Computed values

Crystal & Space group & Case & Theory & Remark & Result \\
\hline
ZnF2(110) surface & - & ligand transfer F* + SiHCl(CH3)2 → H* + SiFCl(CH3)2, which hands H to a top Zn atom (originally bonded to 5 F), A = 1.65 nm² per surface cell & rev-vdW-DF2//r2SCAN+rVV10 & not checked against measurements & E_ads before reaction (negative = bound) -0.95 eV; energy change of reaction, separated reactants to products after desorption -0.18 eV; energy of the adsorbed products relative to the separated reactants, before desorption -1.12 eV; energy change on desorption of the gaseous product 0.94 eV \\
bixbyite lanthanum(III) oxide & - & Zr-for-La substitution (Zr_La), 8a site, 6-fold coordinated by O, average neighbour distance 2.45 Å, at the chemical potentials giving the lowest formation energy, μ_Zr = -0.1 eV and μ_La = -0.47 eV referenced to the elements & r2SCAN with HSE06 band edges & a lower state may be missing; not checked against measurements & defect formation energy at the valence band maximum (q = +1) -3.50 eV; formation energy for EF in the middle of the band gap -1.04 eV \\
anatase TiO2 & I41/amd & vanadium (V, which isn't a vacancy) on Ti's site, net spin 1 μB at charge 0 and 2 μB at charge -1 & HISS & such values missed their lab check & E(q = 0, Req of q = -1) − E(q = 0, Req of q = 0) 1.08 eV; Huang-Rhys parameter for charge state 0, from the relaxed geometry of charge state -1 17; effective phonon energy at charge 0, 0/-1 configuration coordinate 58 meV; E(q = -1, Req of q = 0) − E(q = -1, Req of q = -1) 1.20 eV; Huang-Rhys parameter for charge state -1, from the relaxed geometry of charge state 0 19; effective phonon energy at charge -1, 0/-1 configuration coordinate 58 meV \\
Si52N56H16 supercell representing Si-rich amorphous SiN:H with 13 at% H & - & reaction Si-N + HCl → Si-Cl + H-N of one molecule with one Si-N bond, at one 1.76 Å bond picked for a low product, with the attacked Si bonded to 1 H, 2 N and 1 Si, and the leaving N to 3 Si at angles of 119° and 125° to the bond & r2SCAN+rVV10 & barely checked against measurements; the glass is a bond-switching model; probably about 0.2 eV too low, to judge by coupled cluster on molecules; the highest of 2 saddles; leaves out any barrier to the bond's final parting; a higher saddle may lie on the way & TS energy (relative to the isolated molecule and bare glass) 0.57 eV; E_act with respect to the molecule's most favorable state next to the bond 0.95 eV \\
adsorbate-free AlN(10-10) & - & ordered monolayer of the phosphonic acid C11H25O3P (R-PO(OH)2 → RPO3H* + H*, R = undecyl, H* on a surface anion) & BEEF-vdW on rev-vdW-DF2 geometries & not checked against measurements; a small difference, which magnifies errors; at one density or more, protons moved, so the layer isn't quite the equation's product; at one density or more, the molecules pull a cation off the surface, and may etch it & differential reaction energy per molecule from 3.24 to 4.32 molecules/nm² (negative = favorable) -3.3 eV \\
H-doped Σ3 (112)[1-10] symmetric tilt grain boundary of fcc Al & - & 1.28 solutes per nm² of boundary & DFT (PBEsol) & the same calculation in r2SCAN missed its lab check & segregation energy at the most favorable segregation site, referenced to the lowest-energy bulk Al site (negative means segregation is favorable) -0.25 eV \\
a-Ga-Zn-O (cation ratio Ga:Zn = 5:1) & - & Ga atom (bonded to 4 O; 3.99 Å from the defect) at an O vacancy (charge +2; the missing O was bonded to 3 Ga; nearest metals Ga at 1.9 Å, Ga at 2.2 Å, Ga at 2.3 Å, Ga at 3.0 Å and Ga at 3.5 Å) & r2SCAN meta-GGA & not checked against measurements; a learned potential made the glass; without the cell's charged background, about 0.2 eV higher per unit of positive charge; with the core hole its sign may differ & ΔEB(Ga 1s, initial state) with respect to the pristine-film Ga average 0.14 eV; defect-induced initial-state shift in the Ga 1s binding energy of the same atom 0.41 eV \\
diamond cubic Si & Fd-3m & Te on Si's site, neutral & PBEsol (partly with r2SCAN force constants) + T-matrix & not checked against measurements; rough, as its electronic state depends on the k-points; sensitive to a small gap between the defect's levels & lowest resonance frequency of phonon scattering from scattering phase shifts, sharp and broad resonances alike 2.0 THz \\
elementary step Mo(NH)F* + H* → Mo(NH)* + HF* on β-Mo2N(001) with mixed Mo/N termination & - & - & harmonic transition-state theory on r2SCAN+rVV10//rev-vdW-DF2 & the same calculation in rev-vdW-DF2 missed its lab check on barriers & log10 of the forward rate constant in s⁻¹ at 200 °C, per site at unit coverages -17.0; log10 of the forward rate constant in s⁻¹ at 300 °C, per site at unit coverages -11.6; log10 of the forward rate constant in s⁻¹ at 400 °C, per site at unit coverages -7.8 \\
amorphous oxide with a metal composition of In:Ga:Zn = 2:3:1 & - & O atom (bonded to 2 In, 1 Ga and 1 Zn; 3.19 Å from the defect) at an O vacancy (charge +2; the missing O was bonded to 2 In and 2 Zn; nearest metals In at 1.8 Å, Zn at 2.0 Å, Zn at 2.3 Å, In at 3.0 Å and Ga at 3.3 Å) & HSE06 on r2SCAN geometries & such values missed their lab check; a learned potential made the glass & oxygen-17 quadrupolar coupling C_Q 3.54 MHz \\
monoclinic HfO2(010) with platinum(111) top and bottom electrodes & - & O atom (bonded to 4 Hf at 2.08 to 2.30 Å; 3.8 Å from the defect's centre; 4.1 Å into the monoclinic HfO2(010) from the electrode's outer plane) at interstitial N (1.2 Å outside the electrode's outer plane) in a stack & PBEsol ΔSCF on r2SCAN geometries & atoms' shifts narrowly missed their lab check; one small model of the interface; the oxide's binding energies are probably too high & O 1s CEBE (zero at EF, scale calibrated to one measured line) 530.57 eV \\
a-In-Zn-O (cation ratio In:Zn = 1:5) & - & 78 O atoms, melt-quench model no. 5, without defects & r2SCAN meta-GGA & not checked against measurements; a learned potential made the glass & average initial-state O 1s binding energy shift of the 3 atoms bonded to 2 In and 1 Zn, relative to the average over all O atoms -0.28 eV; average initial-state O 1s binding energy shift of the 12 atoms bonded to 2 In and 2 Zn, relative to the average over all O atoms -0.02 eV; average initial-state O 1s binding energy shift of the 4 atoms bonded to 2 In and 3 Zn, relative to the average over all O atoms 0.33 eV; average initial-state O 1s binding energy shift of the 3 atoms bonded to 1 In and 2 Zn, relative to the average over all O atoms -0.27 eV; average initial-state O 1s binding energy shift of the 16 atoms bonded to 1 In and 3 Zn, relative to the average over all O atoms 0.05 eV; mean O 1s core-level binding-energy shift in the initial-state approximation for the 35 sites bonded to 4 Zn, with respect to the mean of all O sites -0.01 eV \\
baddeleyite (zirconium oxide) & - & Si-for-Zr substitution complexed with interstitial O (Si_Zr–O_i), charge +1, spin 1/2, about C1 symmetry, nucleus: Zr with 8 O at 2.04 to 2.71 Å, 2.71 Å from the atom with the most spin & r2SCAN on HSE06 geometries & - & quadrupolar coupling constant of ⁹¹Zr -58.3 MHz; spin-up minus spin-down electron count in the atom's Voronoi cell -0.003 electrons \\
substitutional Mn on Ti sites at the (101) twin boundary in C54 TiSi2 & - & 1.24 solutes/nm², a < b < c setting & r2SCAN meta-GGA & the functionals differ on the solute's moment & Mn solute magnetic moment 2.06 μ_B \\
SiO2(101) surface (α-cristobalite) bearing 4.9 OH/nm² as single silanols & - & reaction O-AlMe2* + O3 → O-AlMe(OOOMe)* (oxidant's insertion; following O-H* + AlMe3 → O-AlMe2* + CH4; the grafted Al is bonded to one O and one OH of the surface), lateral cell area of 1.63 nm² & transition-state theory on rev-vdW-DF2//r2SCAN+rVV10 & not checked against measurements; a barrierless path may exist; a lower path may exist; one determinant describes ozone poorly; the surface has already gained unpaired spins & log10 of the surface reaction rate constant in s⁻¹, starting from the adsorbed state, at 100 °C 11.2; log10 of the surface reaction rate constant in s⁻¹, starting from the adsorbed state, at 200 °C 11.3; log10 of the surface reaction rate constant in s⁻¹, starting from the adsorbed state, at 300 °C 11.4; log10 of the surface reaction rate constant in s⁻¹, starting from the adsorbed state, at 400 °C 11.5 \\
SH/H-terminated Ge(100)-(2×1), one SH and one H per dimer, with the SH groups all on one side of the row & - & etch step (*Ge)2(*GeH)Ge(SH) + HF(g) + H2O(g) → (*Ge)2(*GeH)GeF + H2O(g) + H2S(g) (HF replacing SH, with H2O as the proton's relay), site atom Ge initially bonded to S (2.26 Å) and three Ge (2.45, 2.46, 2.50 Å), 1.28 nm² supercell & transition-state theory on ωB97M-V//r2SCAN+rVV10 with a CCSD(T) cluster correction & r2SCAN+rVV10 missed its lab check on barriers & log10 of the surface reaction rate constant in s⁻¹ at 25 °C, from the adsorbed state -11.9; log10 of the surface reaction rate constant in s⁻¹ at 250 °C, from the adsorbed state -1.8; log10 of the surface reaction rate constant in s⁻¹ at 600 °C, from the adsorbed state 3.5 \\
interstitial H near the interface of SiO2 on GaN(1-100) & - & 0.1 Å into the amorphous SiO2 from interface 1, bonded to 1 O at charge +1, bonded to 1 Si at charge -1, Fermi level at the VBM of GaN, against H2 molecules & HSE06 hybrid DFT & one site in one model; not checked against measurements & formation energy of the -1 charge state 3.28 eV \\
Ag/Zr(0001) (single adatom) & - & - & DFT (PBEsol) & the same calculation in r2SCAN+rVV10 missed its lab check on metal adatoms & adatom binding energy relative to the free atom (negative = bound) -3.251 eV \\
Ni2Al3 & P-3m1, trigonal & Fe-for-Al substitution (Fe_Al), energetically preferred site among the inequivalent ones & optB86b-vdW on r2SCAN geometries & not checked against measurements & dissolution energy of Fe with elemental bulk Fe and Al as reference states 1.82 eV \\
aqueous [Mg(C6H5O7)(OH)(H2O)2]²⁻ & - & octahedral, singlet, ligand bound by 1 alcohol OH and 2 carboxyl O, protonated at coordinated alcohol O; ligand, in any protonation state: citrate & B3LYP-D4/C-PCM with no outer waters & - & shortest Mg–O bond distance to the ligand's carboxyl O 2.067 angstrom; d_max(Mg–O_carboxyl) 2.095 angstrom; bond length from Mg to the ligand's alcohol OH 2.126 angstrom; Mg–OH distance 1.970 angstrom; shortest Mg–OH2 bond length 2.126 angstrom; longest Mg–OH2 bond length 2.155 angstrom \\
SiOC(CH3)(CHC(CH3)(O)) adsorbed on Rh(100) & - & - & RPBE//rev-vdW-DF2 & the same calculation in rev-vdW-DF2 missed its lab check & formation energy referenced to gas-phase CH4, H2O, SiH4 and H2 4.35 eV \\
alpha-aluminium oxide & - & Mn-for-Al substitution (Mn_Al), q = -1, 5 unpaired spins & HSE06 (partly with r2SCAN force constants) + T-matrix & not checked against measurements; the defect's scattering is probably a little low; a charged defect's resonance can depend on the cell's size; leaves out scattering by the defect's spin or reorientation & lowest resonance frequency of phonon scattering from scattering phase shifts, sharp and broad resonances alike 5.2 THz \\
second intermediate in the aqueous cleavage of the Si-H bond of Si(SiH3)2(OH)-H (a cluster model of silicon) by water (helped by H3PO4) & - & 3 further explicit waters, etchant at 1 mol/L, associative path; at this point: adduct & B3LYP-D4/C-PCM & - & interatomic distance r(Si-H) for the bond to the departing group 1.578 angstrom \\
clean Cu(100) & - & N atom (in C2H6N; bonded to 2 C, and to 2 Cu of the surface) of reacted Sn(NMe2)4 (split into C6H18N3Sn (on Cu) and C2H6N (on Cu)), coverage = 0.99/nm2 & r2SCAN+rVV10 & other products may be lower & bond distance R(N–C) 1.46 angstrom; distance from N to the nearest surface Cu atom 1.99 angstrom; longest adsorbate–surface N–Cu bond 2.00 angstrom; perpendicular height above the outermost heavy atom of the adsorbate-free substrate 1.7 angstrom \\
bare NiSi(010), in the setting Pnma, whose b is the shortest axis & - & F atom (in F2S; bonded to S; F-S 1.62 Å) of reacted SF4 (split into F2S (on Ni) and 2 × F (on Si)), coverage 0.89 per nm² & r2SCAN on r2SCAN+rVV10 geometries & the thin slab distorts; the surface is metastable, as it has a lower form; other products may be lower & Bader atomic charge q(F) in the electronic ground state -0.67 e; Bader charge on F in the core-hole state, including the charge of the hole -0.01 e; Bader electrons gained by the adsorbate upon core-hole creation (overestimates the charge transfer) 0.76 \\
baddeleyite-type hafnium dioxide & - & C-for-O substitution complexed with a Zr-for-Hf substitution (C_O–Zr_Hf), charge +1, spin 1/2, on the O site with 3 Hf at a mean 2.08 Å, about C1 symmetry, nucleus: Zr with 6 O at 2.08 to 2.22 Å and 1 C at 2.14 Å, part of the defect, 2.14 Å from the atom with the most spin & HSE06 hybrid DFT & - & quadrupolar coupling constant of ⁹¹Zr 55.4 MHz; asymmetry parameter η 0.69; spin-up minus spin-down electron count in the atom's Voronoi cell 0.026 electrons; s-projected spin magnetization within the atom's PAW sphere 0.001 electrons; l = 1 component of the spin population in the atom's PAW sphere 0.001 electrons; atomic d spin population ρd (PAW sphere) 0.012 electrons \\
the gas-phase protolysis MoHCp2I + HI → MoCp2I2 + H2 & - & - & transition-state theory with Eckart tunneling on PBE0-D3(BJ)//ωB97X-D3(BJ) & the same calculation in ωB97M-V missed its lab check on rates & log10 k at 100 °C (high-pressure limit, k in cm³ molecule⁻¹ s⁻¹) -26.7; log10 k at 200 °C (high-pressure limit, k in cm³ molecule⁻¹ s⁻¹) -23.8; log10 k at 300 °C (high-pressure limit, k in cm³ molecule⁻¹ s⁻¹) -21.8; log10 k at 400 °C (high-pressure limit, k in cm³ molecule⁻¹ s⁻¹) -20.5 \\
glassy GeO2 & - & one He atom, at one cell's bottleneck, in a ring of 6 Ge and 6 O atoms, centred 2.1 Å from the nearest atom of the undisturbed glass, closest contact He to O 2.43 Å, at the transition state & r2SCAN+rVV10 & a learned potential made the glass & highest harmonic frequency of the guest (host atoms fixed) 380 cm-1; 2nd highest harmonic vibrational wavenumber of the guest in the rigid glass 200 cm-1 \\
an O vacancy near the interface of amorphous Al2O3 on monolayer WSe2 & - & 1.7 Å into the amorphous Al2O3 from interface 1, total charge +2, reaction: H in the O vacancy + H on a nearby anion → the vacancy + H2 & HSE06+D3(BJ) & one path at one site in one model; the vacancy has moved by the end; may include a change elsewhere in the stack; a higher saddle may be missing; more than one step, with one saddle converged; not checked against measurements & activation energy for the reverse reaction, Ea,r 2.17 eV \\
Mo((CH3)3CN)2(N(CH3)2)2 adsorbed on Si-terminated tetragonal MoSi2(112) precovered with 4.8 H per nm² & - & lateral cell area: 1.65 nm² & rev-vdW-DF2 & this method missed its lab check on clean surfaces & binding energy to the surface (negative if bound) -2.85 eV; ΔE_ads relative to the clean surface (positive = weaker adsorption) 0.23 eV \\
Er-doped polar orthorhombic ZrO2 (Pca2₁) with Er on 6.25% of cation sites and charge-compensating vacancies on 1.56% of O sites & - & (001) thin film, in-plane biaxial strain 0%, one Zr30Er2O63 quasirandom supercell, homogeneous ferroelectric switching with the path passing through the tetragonal polymorph & r2SCAN meta-GGA & not checked against measurements & ferroelectric switching energy barrier 31.5 meV per formula unit; reaction energy of polarization switching, E_final − E_initial, without dopant rearrangement 12.4 meV per formula unit; spontaneous polarisation along c, taken as half the switched charge 46.5 μC/cm2 \\
gaseous ScCl3(NCMe) & - & name: (acetonitrile)trichloroscandium & ωB97M-V//ωB97X-D3(BJ) & - & N 2p character of the excess-electron orbital in the rearranged anion 35 %; C 2p character of the excess-electron orbital in the rearranged anion 25 %; Sc 3d character of the excess-electron orbital in the rearranged anion 13 %; C 2s character of the excess-electron orbital in the rearranged anion 6 %; Cl 3p character of the excess-electron orbital in the rearranged anion 6 %; fraction of the rearranged anion's excess-electron orbital lying outside the occupied free-atom shells 11 % \\